Calculated properties

a single Mg adatom on Zr(0001)
functional: RPBE
remark: the same calculation in r2SCAN+rVV10 missed its lab check on metal adatoms; the program warned about an electronic state; the slab's magnetism may be an artefact
adsorption energy from the free atom (negative if bound): -1.495 eV

unsupported (0001) nanosheet of 6 cation layers taken from the wurtzite polymorph of ZnO (P6_3mc), 2×2 cell, with 4 × (Cl⁻ added on the positive face and H⁺ added on the negative face) per 36 Å² cell
functional: one-shot HSE06 on r2SCAN+rVV10 orbitals and geometries
remark: this method missed its lab check; some molecules are loosely bound and turn easily; sensitive to the arrangement of H; the k-mesh can miss a band edge
ionisation energy (from the bulk band edge, polarization's positive face): 8.41 eV
ionisation energy (from the bulk band edge, polarization's negative face): 5.27 eV

amorphous InGaO_x (In/Ga = 1/5), Ga atom (bonded to 4 O; 3.50 Å from the defect) at interstitial H (charge -1; as H on metal; nearest metals Ga at 1.7 Å, Ga at 1.8 Å, Ga at 2.7 Å, Ga at 3.2 Å and Ga at 3.2 Å)
functional: LAK on r2SCAN geometries
remark: such values missed their lab check; a learned potential made the glass; usually not the lowest form at this charge
quadrupole coupling C_Q of ⁷¹Ga: 18.2 MHz

monoclinic ZrO2 [P21/c], Mg on Zr's site next to Si on Zr's site, charge -1, spin 1/2, about C1 symmetry, nucleus: Zr with 7 O at 2.04 to 2.30 Å, 2.15 Å from the atom with the most spin
functional: HSE
remark: this charge is never the stable one; the isotropic part is numerically unsure by about 3 MHz; the isotropic part lacks core polarization
isotropic ⁹¹Zr hyperfine coupling a: 8.79 MHz

amorphous GeSe2, reaction Ge-Se + H2O → Ge-OH + H-Se of one molecule with one Ge-Se bond, at one 2.36 Å bond picked as typical, with the attacked Ge bonded to 4 Se, and the leaving Se to 2 Ge at an angle of 95° to the bond
functional: r2SCAN on r2SCAN+rVV10 geometries
remark: not checked against measurements; a learned potential made the glass
energy of the molecule beside the bond before it reacts (relative to the free gas and the empty glass): -0.27 eV

pristine anatase TiO2(101), ordered monolayer of the carboxylic acid C12H25NO2 (R-COOH → RCOO* + H*, R = 11-aminoundecyl, H* on a surface anion), 3.45 molecules per nm², 2 per cell
functional: rev-vdW-DF2
remark: this kind of calculation missed its lab check
monolayer thickness (from the uncoated surface's top atom to the molecules', not counting H): 11.5 Å

amorphous InZnO_x (In/Zn = 1/5), In atom (bonded to 4 O at 2.05 to 2.11 Å), defect-free, quenched sample 5
functional: HSE06 on r2SCAN geometries
remark: such values missed their lab check, which had only other elements; a learned potential made the glass
quadrupole coupling C_Q of ¹¹⁵In: -222 MHz

O-deficient, Be-doped monoclinic Hf0.5Zr0.5O2 (P21/c), 3.12% of cation sites holding Be and 1.56% of O sites empty for charge neutrality, clamped to the polar phase's (001) plane at -2% biaxial strain, in its own lowest orientation, one quasi-random Zr16Hf15BeO63 cell
functional: GGA-PBEsol
remark: not checked against measurements
energy relative to the polar Pca21 film: -48.1 meV per formula unit